crystal; symmetry; functional; compression modulus [GPa]; measured
NiIr2Fe; P-6m2, No. 187; SevenNet-l3i5 (machine-learned potential); 326; -
cubic TiSrO3; Pm-3m, No. 221; DFT (PBEsol); 184; bulk modulus 178.7 GPa (perovskite, isothermal)